First-principles data

Q: What does DFT-PBEsol give for tetragonal intermetallic Sc₄Rh₅In (P4/mmm)?
A: The elastic stiffness c44 is 64.32 GPa, the ν_H is 0.316, the polycrystalline longitudinal elastic wave velocity v_l is 5.439 km/s, the v_t (polycrystal) is 2.819 km/s and the θ_D from elastic constants is 371.6 K.

Task: estimate the PET-OMAD-S (machine-learned potential) result for hexagonal intermetallic MgZnAl (P6̄2m).
Answer: elastic stiffness c44 30.58 GPa and ν_H 0.311

Q: What does MACE-MPA-0 (machine-learned potential) give for trigonal Ba₂SrAl₂SnO₉ (P3̄m1)?
A: The elastic stiffness c44 is 67.54 GPa, the largest normal-mode wavenumber at the simulation cell's Brillouin-zone center is 628.3 cm⁻¹, the mixing enthalpy with respect to P3̄m1 Sr₃Al₂SnO₉ and P3̄m1 Ba₃Al₂SnO₉ is -0.062 meV per atom, the ν_H is 0.282, the polycrystalline longitudinal elastic wave velocity v_l is 6.349 km/s and the v_t (polycrystal) is 3.501 km/s.

Task: estimate the PET-OMat-S+D3(BJ) (machine-learned potential) result for rhombohedral cesium silver phosphide (Cs₃Ag₃P₂) (R3̄m).
Answer: elastic stiffness c44 6.11 GPa, ν_H 0.375, polycrystalline longitudinal elastic wave velocity v_l 2.300 km/s, v_t (polycrystal) 1.029 km/s and θ_D from elastic constants 109.9 K

Q: What does MACE-MPA-0 (machine-learned potential) give for tetragonal intermetallic PtAg₃ (I4/mmm)?
A: The elastic stiffness c44 is 53.53 GPa, the ν_H is 0.350, the polycrystalline longitudinal elastic wave velocity v_l is 3.580 km/s, the v_t (polycrystal) is 1.721 km/s and the θ_D from elastic constants is 223.0 K.

Q: What does SevenNet-0 (machine-learned potential) give for rhombohedral Y₂NO (R3̄m)?
A: The elastic stiffness c44 is 86.27 GPa, the ν_H is 0.291, the polycrystalline longitudinal elastic wave velocity v_l is 6.625 km/s, the v_t (polycrystal) is 3.598 km/s and the θ_D from elastic constants is 490.6 K.

Q: What does MACE-MPA-0 (machine-learned potential) give for rhombohedral ordered HfAs₀.₅P₀.₅ (R3̄m)?
A: The elastic stiffness c44 is 94.99 GPa, the ν_H is 0.270, the polycrystalline longitudinal elastic wave velocity v_l is 4.557 km/s, the v_t (polycrystal) is 2.556 km/s and the θ_D from elastic constants is 319.3 K.

Task: estimate the MACE-MPA-0 (machine-learned potential) result for BaAl2S4 (I422).
Answer: elastic stiffness c44 18.25 GPa, ν_H 0.264, polycrystalline longitudinal elastic wave velocity v_l 4.509 km/s, v_t (polycrystal) 2.554 km/s and θ_D from elastic constants 285.3 K

Q: What does SevenNet-l3i5 (machine-learned potential) give for tetragonal intermetallic VCr₄Al (P4/mmm)?
A: The elastic stiffness c44 is 48.75 GPa, the ν_H is 0.386, the polycrystalline longitudinal elastic wave velocity v_l is 6.280 km/s, the v_t (polycrystal) is 2.710 km/s and the θ_D from elastic constants is 392.1 K.

Task: estimate the PET-MAD-S 1.6 (machine-learned potential) result for tetragonal radium cadmium phosphide (RaCd₂P₂) (I4/mmm).
Answer: elastic stiffness c44 13.56 GPa, ν_H 0.305, polycrystalline longitudinal elastic wave velocity v_l 3.363 km/s, v_t (polycrystal) 1.782 km/s and θ_D from elastic constants 199.6 K

Task: estimate the SevenNet-0 (machine-learned potential) result for Ta3WMo2 (P4/mmm).
Answer: elastic stiffness c44 38.90 GPa, ν_H 0.417, polycrystalline longitudinal elastic wave velocity v_l 4.438 km/s, v_t (polycrystal) 1.674 km/s and θ_D from elastic constants 219.9 K

Q: What does PET-OMat-S (machine-learned potential) give for tetragonal intermetallic MnGaAl₂ (I4/mmm)?
A: The elastic stiffness c44 is 59.61 GPa, the ν_H is 0.236, the polycrystalline longitudinal elastic wave velocity v_l is 6.191 km/s, the v_t (polycrystal) is 3.639 km/s and the θ_D from elastic constants is 495.4 K.